Formula	System	Theory	Remark	Isotropic ¹¹B hyperfine coupling constant [MHz]	Axial part b of the boron-11 hyperfine tensor (where A∥ = a + 2b) [MHz]
c-BN	vacancy–C defect pair (Va$_{N}$–C$_{N}$), charge -1, spin 1/2, about Cs symmetry, nucleus: B with 3 N at 1.53 to 1.60 Å, with the most spin	r2SCAN on HSE06 geometries	in a test radical the isotropic part was over 25% off the all-electron value	228	21.7